DFT results

Compound  Symmetry  Method  Reflectance (450 nm) [%]  Reflectance (550 nm) [%]  Reflectance (633 nm) [%]  Reflectance (650 nm) [%]
orthorhombic Y$_3$Au$_4$Si$_4$  Immm, No. 71  DFT (r2SCAN)  39  42  40  41
tetragonal Ti$_3$NbRh$_2$  P4/mmm, No. 123  DFT (r2SCAN)  49  53  55  56
cubic CaAgZnIn  F$\bar{4}$3m, No. 216  DFT (r2SCAN)  62  75  81  81
cubic ScMgIr$_2$  Fm$\bar{3}$m, No. 225  DFT (r2SCAN)  48  46  61  61
orthorhombic Y$_2$Au$_5$Zn$_5$  Pmmm, No. 47  DFT (r2SCAN)  42  52  67  68
cubic ScMgRhIr  F$\bar{4}$3m, No. 216  DFT (r2SCAN)  42  56  59  59
Ba3Pt3Zn8  Immm  DFT (r2SCAN)  42  52  59  60
monoclinic La$_2$GaSn$_2$  C2/m, No. 12  DFT (r2SCAN)  49  49  50  50
tetragonal BaMgTl  P4/nmm, No. 129  DFT (r2SCAN)  54  44  49  49
orthorhombic Y$_6$Ni$_2$Pt  Immm, No. 71  DFT (r2SCAN)  51  56  57  57
trigonal SrPdAsO$_6$  P312, No. 149  DFT (r2SCAN)  21  16  13  12
tetragonal YSc$_5$Al$_4$  P4/mmm, No. 123  DFT (r2SCAN)  56  58  58  58
orthorhombic Ni$_4$Zn$_3$Ga  Pmma, No. 51  DFT (r2SCAN)  44  54  60  61
orthorhombic Ta$_2$Ni  Fmmm, No. 69  DFT (r2SCAN)  51  62  65  65
kappa-phase Zr$_9$Mo$_4$Co  -  DFT (r2SCAN)  57  59  62  62
orthorhombic AgBiGeTe$_3$  Imm2, No. 44  r2SCAN+rVV10  76  76  74  74